Calculated properties

monoclinic Ga3Al2Sb5 (space group C2), (100) surface plane, 4.8 Å slab by rev-vdW-DF2 => E_vac − E_CBM 4.5 eV
tetragonal HgZnO2 (space group I-42d), (110) surface plane, 7.0 Å slab by DFT (r2SCAN) => E_vac − E_CBM 4.7 eV
In2PSb, (110) slab, roughly 9 Å in thickness, outermost P sites occupied by N by HISS => E_vac − E_CBM 4.0 eV
tetragonal KBH4 (space group P42/nmc), (100) surface plane, 7.0 Å slab by LAK => E_vac − E_CBM 0.9 eV
monoclinic NaSnF2Br (space group P21/m), (010) surface plane, 6.1 Å slab by HSE12s => E_vac − E_CBM 1.6 eV
W2MoS4Te2, two-dimensional structure by DFT (LDA) (remark: doubtful) => E_vac − E_CBM 3.6 eV
trigonal HgGaTeI (space group P3m1), two-dimensional structure, 2 layers thick by mBEEF (remark: doubtful) => E_vac − E_CBM 4.0 eV
triclinic K2MnHgCl6 (space group P-1), (110) surface plane, 10.8 Å slab by DFT-PBEsol (remark: not the ground state) => E_vac − E_CBM 4.5 eV